Within DFT (PBEsol), CsKRb2Mg4P4 (I4mm) (+2% biaxial strain in the (100) plane) is found to have a lowest optical phonon frequency at Γ (imaginary shown as negative) of 58.28 cm⁻¹, an average high-frequency dielectric constant of 6.391 and a zero-frequency electronic refractive index (directional average) of 2.528.

tetragonal ordered CdS0.4Te0.6 (No. 119) was studied in WC, where its lowest optical phonon frequency at Γ (imaginary shown as negative) equals 11.41 cm⁻¹.

Within MACE-MPA-0 (machine-learned potential), cubic ReRhCoSi (No. 216) is found to have a lowest optical phonon frequency at Γ (imaginary shown as negative) of -63.42 cm⁻¹.

Within r2SCAN meta-GGA, Mg3CdO4 (Cmmm) is found to have a lowest optical phonon frequency at Γ (imaginary shown as negative) of 157.4 cm⁻¹, an isotropic average of the lattice thermal conductivity tensor at room temperature of 8.639 W/(m K) and an isotopically pure lattice thermal conductivity κ_pure at room temperature, averaged over x, y and z of 8.871 W/(m K).

Within PET-MAD-S 1.6 (machine-learned potential), monoclinic W4Nb3Mo (No. 8) (biaxially strained by +0.75% in the (001) plane) is found to have a lowest optical phonon frequency at Γ (imaginary shown as negative) of 124.4 cm⁻¹.

Within r2SCAN+D3(BJ), trigonal ZrSnPt3Se10 (No. 156) (P = 6 GPa) is found to have a lowest optical phonon frequency at Γ (imaginary shown as negative) of 27.83 cm⁻¹.

Within HSE06 hybrid DFT, tetragonal GdCuOSe (No. 129) (under uniaxial strain of +0.75% in the [100] direction) is found to have a lowest optical phonon frequency at Γ (imaginary shown as negative) of 52.35 cm⁻¹.

rhombohedral ordered CdS0.25Se0.75 (No. 160) (biaxially strained by +2% in the (0001) plane) was studied in Stillinger-Weber (force field), where its lowest optical phonon frequency at Γ (imaginary shown as negative) equals 51.38 cm⁻¹.